{"formula": "m-ZrO2", "case": "Y dopant on a Zr site complexed with a Cl dopant on an O site, charge +1, spin 1/2, on the O site with 3 Zr at a mean 2.09 Å, about C1 symmetry, nucleus: Zr with 6 O at 2.04 to 2.23 Å and 1 Cl at 2.57 Å, 4.92 Å from the atom with the most spin", "xc": "PBEsol on HSE06 geometries", "remark": "this charge is never the stable one", "e²qQ/h (⁹¹Zr) [MHz]": -39.9, "net spin within the atom's Voronoi cell [electrons]": 0.016}